Simulation summary

Task: estimate the PET-OMat-S (machine-learned potential) result for Cd2HgZn5S8 [Cm].
Answer: energy of formation -0.67 eV per atom

Task: estimate the DFT-PBEsol result for Ru4CoIr7 [No. 5].
Answer: energy of formation -0.01 eV per atom

Q: What does PET-MAD-S 1.6 (machine-learned potential) give for Ge2Bi3SbTe8 [Cm] (remark: doubtful: it includes the strain energy of another functional's geometry)?
A: The energy of formation is -0.17 eV per atom.

Q: What does r2SCAN+SOC give for Au3Sn2Ge2 [C2/m] (remark: doubtful: it includes the strain energy of another functional's geometry)?
A: The energy of formation is 0.03 eV per atom.

Task: estimate the rev-vdW-DF2 result for MnPd2O6 [No. 162].
Answer: energy of formation -0.93 eV per atom

Task: estimate the DFT-HSE06 result for BaPb3Cu4Te8 [No. 107] (remark: doubtful: it includes the strain energy of another functional's geometry).
Answer: energy of formation -0.42 eV per atom

Task: estimate the rMS-RPBEl result for HfNb2B4 [No. 71] (remark: doubtful: it includes the strain energy of another functional's geometry).
Answer: energy of formation -0.90 eV per atom

Task: estimate the r2SCAN+rVV10 result for Ba2NiCu [No. 160].
Answer: energy of formation 0.03 eV per atom

Q: What does DFT-r2SCAN give for La3Bi2S [No. 164]?
A: The energy of formation is -1.64 eV per atom.

Task: estimate the DFT-r2SCAN result for BaSr2Pd2Cd2 [No. 15].
Answer: energy of formation -0.47 eV per atom

Task: estimate the DFT-HSE06 result for Co3NiSe2S6 [No. 12] (remark: doubtful: it includes the strain energy of another functional's geometry).
Answer: energy of formation -0.27 eV per atom

Task: estimate the DFT-r2SCAN result for MgAg2SnTeSe3 [Cm].
Answer: energy of formation -0.52 eV per atom

Q: What does DFT-PBEsol give for Bi5Sb3O14 [No. 2]?
A: The energy of formation is -1.32 eV per atom.

Q: What does DFT-r2SCAN give for TiSb2P2 [No. 38]?
A: The energy of formation is -0.21 eV per atom.

Q: What does optPBE-vdW give for Cd5S3Te2 [R3m] (remark: doubtful: it includes the strain energy of another functional's geometry)?
A: The energy of formation is -0.57 eV per atom.

Q: What does PET-OMat-S (machine-learned potential) give for Na4In3RhSe8 [R-3m]?
A: The energy of formation is -0.76 eV per atom.